First-principles data

clean InAs(110) surface, reaction Sb (adatom) + As (top layer) → Sb (top layer) + As (adatom) (incorporation of an adatom), 1.57 nm² simulation cell
functional: r2SCAN+rVV10
remark: not checked against measurements
incorporation energy (negative if favourable): 0.32 eV